Computed values

CH₂N₂ in P2₁, No. 4; r2SCAN, of the electrons alone, at long wavelengths; n: 1.824; birefringence: 0.757
Ca₂ZnH₆ in Fm3̄m, No. 225; DFT (LDA); V/N: 9.2 Å³/atom
InI₂F in I4/m, No. 87; r2SCAN+rVV10; formation energy: -1.21 eV/atom
ZnCl2 in P3121; r2SCAN+rVV10; formation energy: -1.40 eV/atom; vs expt.: ZnCl2 (phase not stated): formation enthalpy -415.05 kJ/mol (298.15 K)